Calculated properties

crystal & case & functional & remark & on-site IFC of H (softest axis) [eV/Å²] & middle eigenvalue of the on-site force-constant matrix of H [eV/Å²] & on-site spring constant k_max of hydrogen in the direction of greatest stiffness [eV/Å²] \\
\hline
zinc-blende BAs & hydrogen interstitial defect (H_i), neutral, 1 unpaired electron & HSE06 & from a small supercell, whose images affect the defect strongly; rough, as an atom is too loosely held to be harmonic & 1.5 & 1.5 & 20.7 \\
c-In2O3 & hydrogen-on-oxygen substitution (H_O), charge +1 & PBEsol & rough, as an atom is too loosely held to be harmonic & 1.2 & 1.9 & 3.9 \\